[HISS] Sr2Ni2As2N (space group C2/m, #12), under uniaxial strain of +2% in the [001] direction: electronic density of states near the Fermi level (within about 0.2 eV) = 0.405 states/eV per atom
[MVS] NiPd5Cd2 (space group I4/mmm, #139): electronic density of states near the Fermi level (within about 0.2 eV) = 0.883 states/eV per atom, spin polarisation of the electronic states near the Fermi level = -51.74 %, largest local magnetic moment (spin contribution) = 0.841 μ_B
[r2SCAN] CuGaOTe (space group P4/nmm, #129), using the CuAlOTe cell parameters: electronic density of states near the Fermi level (within about 0.2 eV) = 0.370 states/eV per atom
[PBEsol] TaTi3C2Al2 (space group Pmm2): electronic density of states near the Fermi level (within about 0.2 eV) = 0.795 states/eV per atom